Computed values

ZrTe$_4$ (P2$_1$/m, no. 11), temperature: 300, grain: 50 / Boltzmann equation in PET-MAD, on a structure that the potential relaxed and DFT didn't / average lattice thermal conductivity at 300 K for a grain size of 50 nm (BTE, machine-learning potential): 0.88 W/(m K)
LiTiV$_3$O$_{10}$ (Pm, no. 6), temperature: 300, grain: 50 / Boltzmann equation in PET-MAD, on a structure that the potential relaxed and DFT didn't / average lattice thermal conductivity at 300 K for a grain size of 50 nm (BTE, machine-learning potential): 2.19 W/(m K)